a-In–Ga–Zn–O with cation ratio In:Ga:Zn = 5:1:3, O atom (bonded to 1 In and 3 Zn; 3.14 Å from the defect) at interstitial H (charge -1; as H on metal; nearest metals Zn at 1.7 Å, In at 1.9 Å, Zn at 2.5 Å, Ga at 2.9 Å and In at 3.2 Å) by DFT (r2SCAN) (remark: not checked against measurements; a learned potential made the glass; usually not the lowest form at this charge; without the cell's charged background, about 0.2 eV higher per unit of positive charge; with the core hole its sign may differ) -> initial-state contribution to the O 1s binding energy shift from the average over O atoms in the defect-free film -0.11 eV, defect-induced initial-state shift in the O 1s binding energy of the same atom -0.08 eV
amorphous In-Ga oxide (In:Ga = 3:1), O atom (bonded to 4 In; 3.12 Å from the defect) at interstitial H (charge +1; as a hydroxyl; nearest metals Ga at 2.5 Å, In at 2.5 Å, In at 2.6 Å, In at 2.6 Å and In at 3.1 Å) by DFT (r2SCAN) (remark: not checked against measurements; a learned potential made the glass; without the cell's charged background, about 0.2 eV higher per unit of positive charge; with the core hole its sign may differ) -> initial-state contribution to the O 1s binding energy shift from the average over O atoms in the defect-free film -0.44 eV, defect-induced initial-state shift in the O 1s binding energy of the same atom -0.05 eV
a-In–Ga–Zn–O with cation ratio In:Ga:Zn = 1:2:1, O atom (bonded to 2 Ga and 1 Zn; 3.55 Å from the defect) at interstitial H (charge +1; as a hydroxyl; nearest metals Ga at 2.4 Å, Ga at 2.4 Å, Zn at 2.6 Å, Zn at 2.7 Å and In at 2.8 Å) by DFT (r2SCAN) (remark: not checked against measurements; a learned potential made the glass; without the cell's charged background, about 0.2 eV higher per unit of positive charge; with the core hole its sign may differ) -> initial-state contribution to the O 1s binding energy shift from the average over O atoms in the defect-free film 0.34 eV, defect-induced initial-state shift in the O 1s binding energy of the same atom 0.26 eV
amorphous gallium zinc oxide with an atomic Ga:Zn ratio of 1:1, O atom (bonded to 2 Ga and 1 Zn; 3.69 Å from the defect) at interstitial H (charge -1; as H on metal; nearest metals Zn at 1.6 Å, Zn at 1.8 Å, Ga at 2.8 Å, Zn at 2.9 Å and Zn at 2.9 Å) by DFT (r2SCAN) (remark: not checked against measurements; a learned potential made the glass; usually not the lowest form at this charge; without the cell's charged background, about 0.2 eV higher per unit of positive charge; with the core hole its sign may differ) -> initial-state contribution to the O 1s binding energy shift from the average over O atoms in the defect-free film 0.14 eV, defect-induced initial-state shift in the O 1s binding energy of the same atom -0.07 eV